According to r²SCAN, β-tin nitride [P6<sub>3</sub>/m] (remark: doubtful: the gap is so narrow that the bands may be inverted) has a directional harmonic mean hole mass ⟨1/m<sub>h</sub>*⟩⁻¹ of 2.676 m_0.
At the r2SCAN+D3(BJ) level, a two-dimensional crystal of TiZrHf<sub>2</sub>S<sub>8</sub> [P2/m] (3-layer stack) shows a directional harmonic mean hole mass ⟨1/m<sub>h</sub>*⟩⁻¹ of 0.251 m_0.
At the rev-vdW-DF2 level, indium monosulfide [P6<sub>3</sub>/mmc] shows a directional harmonic mean hole mass ⟨1/m<sub>h</sub>*⟩⁻¹ of 0.231 m_0.
According to rev-vdW-DF2, PtSnS<sub>4</sub> [P2/m] has a directional harmonic mean hole mass ⟨1/m<sub>h</sub>*⟩⁻¹ of 0.451 m_0, a shear modulus (VRH average) of 28.77 GPa, a Young's modulus (Voigt–Reuss–Hill average) of 70.93 GPa and a ν<sub>VRH</sub> of 0.233.
According to LDA, a two-dimensional crystal of MgSnO<sub>2</sub> [Aem2] (2-layer stack) (remark: doubtful: the cell isn't fully relaxed) has a directional harmonic mean hole mass ⟨1/m<sub>h</sub>*⟩⁻¹ of 0.938 m_0.
At the PBE level, Cd10SeSTe8 [Cm, no. 8] shows a directional harmonic mean hole mass ⟨1/m<sub>h</sub>*⟩⁻¹ of 0.125 m_0 and a mixing enthalpy with respect to R3m Cd<sub>5</sub>SeTe<sub>4</sub> and R3m Cd<sub>5</sub>STe<sub>4</sub> of -0.373 meV atom⁻¹.
At the r²SCAN level, Al2ZrO5 [Cmcm] shows a directional harmonic mean hole mass ⟨1/m<sub>h</sub>*⟩⁻¹ of 1.183 m_0, a shear modulus (VRH average) of 77.38 GPa, a Young's modulus (Voigt–Reuss–Hill average) of 201.7 GPa, a ν<sub>VRH</sub> of 0.303, a polycrystalline P-wave velocity of 8.083 km s⁻¹ and a polycrystalline transverse sound velocity of 4.296 km s⁻¹.
At the r²SCAN level, Ag<sub>4</sub>NaKS<sub>3</sub> [Cm] (remark: doubtful: the gap is so narrow that the bands may be inverted) shows a directional harmonic mean hole mass ⟨1/m<sub>h</sub>*⟩⁻¹ of 0.251 m_0.
According to PBE, ordered Sc<sub>0.75</sub>Al<sub>0.25</sub>N [C2/m] (remark: doubtful: the gap is so narrow that the bands may be inverted) has a directional harmonic mean hole mass ⟨1/m<sub>h</sub>*⟩⁻¹ of 0.388 m_0.
At the r²SCAN level, a sheet of Zr4N4Cl3Br shows a directional harmonic mean hole mass ⟨1/m<sub>h</sub>*⟩⁻¹ of 0.493 m_0.
According to PBEsol+U, Ti<sub>2</sub>SnZrPb<sub>2</sub>Sr<sub>2</sub>O<sub>12</sub> [I4mm] (remark: doubtful) has a directional harmonic mean hole mass ⟨1/m<sub>h</sub>*⟩⁻¹ of 1.539 m_0.
According to PBE+D3, Sb<sub>3</sub>AsO<sub>6</sub> [P2<sub>1</sub>] has a directional harmonic mean hole mass ⟨1/m<sub>h</sub>*⟩⁻¹ of 1.413 m_0.
At the LDA level, a two-dimensional crystal of BiSc<sub>2</sub>SbSe<sub>4</sub>Te<sub>2</sub> [Cm] (thickness 1 layer) shows a directional harmonic mean hole mass ⟨1/m<sub>h</sub>*⟩⁻¹ of 0.394 m_0.
According to r2SCAN+D4, Na2AgIn3S6 [C2/m] has a directional harmonic mean hole mass ⟨1/m<sub>h</sub>*⟩⁻¹ of 0.496 m_0, a shear modulus (VRH average) of 32.94 GPa, a Young's modulus (Voigt–Reuss–Hill average) of 84.04 GPa, a mixing enthalpy with respect to R-3m NaInS<sub>2</sub> and R-3m AgInS<sub>2</sub> of -0.719 meV atom⁻¹, a ν<sub>VRH</sub> of 0.276 and a polycrystalline P-wave velocity of 4.752 km s⁻¹.
According to PBE, Zn<sub>4</sub>CdMgS<sub>4</sub>Se<sub>2</sub> [C222] has a directional harmonic mean hole mass ⟨1/m<sub>h</sub>*⟩⁻¹ of 0.359 m_0 and a mixing enthalpy with respect to I-4m2 MgZn<sub>2</sub>S<sub>2</sub>Se and I-4m2 CdZn<sub>2</sub>S<sub>2</sub>Se of -0.018 meV atom⁻¹.
According to PBE+D3(BJ), TiZrN<sub>2</sub>Cl<sub>2</sub> [Pmm2] (remark: doubtful) has a directional harmonic mean hole mass ⟨1/m<sub>h</sub>*⟩⁻¹ of 0.476 m_0.
At the LDA level, Se<sub>5</sub>S<sub>4</sub> [P1] (remark: doubtful) shows a directional harmonic mean hole mass ⟨1/m<sub>h</sub>*⟩⁻¹ of 0.375 m_0.
At the PBEsol level, ZrHf<sub>3</sub>Sr<sub>2</sub>Ba<sub>2</sub>O<sub>12</sub> [P4mm] (remark: doubtful) shows a directional harmonic mean hole mass ⟨1/m<sub>h</sub>*⟩⁻¹ of 1.191 m_0.
According to PW91, TiHf<sub>3</sub>La<sub>4</sub>O<sub>14</sub> [R-3m] (remark: doubtful) has a directional harmonic mean hole mass ⟨1/m<sub>h</sub>*⟩⁻¹ of 0.699 m_0.
According to PBEsol+D3, cubic cesium silver antimony chloride has a directional harmonic mean hole mass ⟨1/m<sub>h</sub>*⟩⁻¹ of 0.346 m_0.
According to rev-vdW-DF2, B<sub>2</sub>CSe [R3m] has a directional harmonic mean hole mass ⟨1/m<sub>h</sub>*⟩⁻¹ of 0.365 m_0.
At the LDA level, AgBiTeCl2 [Cmcm] (remark: doubtful) shows a directional harmonic mean hole mass ⟨1/m<sub>h</sub>*⟩⁻¹ of 1.105 m_0.
At the LDA level, a two-dimensional crystal of Sn<sub>2</sub>ZrS<sub>6</sub> [C2/m] (thickness 1 layer) shows a directional harmonic mean hole mass ⟨1/m<sub>h</sub>*⟩⁻¹ of 0.305 m_0.
At the LDA level, a two-dimensional crystal of 2H-WSSe [P6<sub>3</sub>mc] (3-layer stack) shows a directional harmonic mean hole mass ⟨1/m<sub>h</sub>*⟩⁻¹ of 1.045 m_0.